{"compound": "freestanding ZrO₂ membrane with (001) faces and 6 cation layers, derived from the polar oIII polymorph (Pca2_1)", "system": "polar axis: c, cell: 1x2 (53 Å²), positive face: F⁻ added, negative face: F replaces O, 1 of each per cell", "method": "r2SCAN+rVV10", "remark": "the same calculation in HSE06 missed its lab check; the k-mesh can miss a band edge", "ionisation energy (from the bulk band edge, polarization's positive face) [eV]": 8.23, "ionisation energy (from the bulk band edge, polarization's negative face) [eV]": 7.77}
{"compound": "isolated slab with 6 metal-atom layers built from bulk P21/c Hf₀.₅Zr₀.₅O₂ in the (010) orientation", "system": "ordering: alternating Hf/Zr planes, added O (as peroxide): 2 per face per cell, cell area: 27 Å²", "method": "HSE06 on r2SCAN+rVV10 geometries", "remark": "not checked against measurements; the k-mesh can miss a band edge", "ionisation energy (mean of both faces) [eV]": 8.62, "electron affinity (mean of both faces) [eV]": 3.75, "computed band gap (counting any surface states) [eV]": 4.87}
{"compound": "freestanding HfO₂ membrane with (011) faces and 8 cation layers, derived from the polar oIII polymorph (Pca2_1)", "system": "polar axis: c, biaxial strain: -3%, adsorbates: none", "method": "one-shot HSE06 on r2SCAN+rVV10 orbitals and geometries", "remark": "not checked against measurements; it may have no barrier to the lower form; only metastable; the k-mesh can miss a band edge", "ionisation energy (polarization's positive face) [eV]": 5.68, "ionisation energy (polarization's negative face) [eV]": 7.21, "electron affinity (polarization's positive face) [eV]": 2.57, "electron affinity (polarization's negative face) [eV]": 4.09, "computed band gap (counting any surface states) [eV]": 3.11}